Calculated properties

With HSE12s, we obtain for AgTl5 [I4/mcm] a density of states within about 0.4 eV of the Fermi level of 0.402 states/eV per atom.
Calculations on Ni2GaS3 [Cm] (Imm2 order) with WC yield a density of states within about 0.4 eV of the Fermi level of 0.828 states/eV per atom.
With rSCAN, we obtain for CrRh2Pb [I4/mmm] (on the lattice of CrRh2Sn) a density of states within about 0.4 eV of the Fermi level of 0.481 states/eV per atom and a largest spin moment on one atom of 2.934 μB.
Calculations on Os2Au5Si [Pbam] with r2SCAN meta-GGA yield a density of states within about 0.4 eV of the Fermi level of 0.548 states/eV per atom.
With DFT (PBEsol), we obtain for BaCa2Ag3O6 [C2/m] (on the lattice of BaSr2Ag3O6) a density of states within about 0.4 eV of the Fermi level of 0.177 states/eV per atom.
With BEEF-vdW, we obtain for IrIn2 [Fddd] a density of states within about 0.4 eV of the Fermi level of 0.528 states/eV per atom.
With r2SCAN meta-GGA, we obtain for Nb12InAl3 [Pmmm] (+1.5% uniaxial strain along [010]) (remark: doubtful: the average over energy may be far from the value at the Fermi level itself, and can even change the other way) a density of states within about 0.4 eV of the Fermi level of 1.111 states/eV per atom.
With HLE17, we obtain for NpNi2Ge2 [I4/mmm] a density of states within about 0.4 eV of the Fermi level of 1.036 states/eV per atom and a largest spin moment on one atom of 4.281 μB.
Calculations on MgCd2Sc6In3 [C2/m] with DFT (PBEsol) yield a density of states within about 0.4 eV of the Fermi level of 0.793 states/eV per atom, a shear modulus (Hill average) of 34.13 GPa, a Young's modulus (Hill average) of 88.48 GPa, a Poisson's ratio (Hill average) of 0.296, a longitudinal speed of sound in a polycrystal of 4.609 km/s and a transverse speed of sound in a polycrystal of 2.479 km/s.
With OFR2, we obtain for Ni3In2Bi [P63/mmc] a density of states within about 0.4 eV of the Fermi level of 0.540 states/eV per atom.
Calculations on MnSnS4 [P2/m] (no spin) with rev-vdW-DF2 yield a density of states within about 0.4 eV of the Fermi level of 0.960 states/eV per atom and an energy relative to the ferromagnetic start of 766.5 meV per Mn atom.
With r2SCAN meta-GGA, we obtain for Co6BSnPb [F-43m] a density of states within about 0.4 eV of the Fermi level of 0.915 states/eV per atom, a spin polarisation near the Fermi level of -57.21 % and a largest spin moment on one atom of 1.354 μB.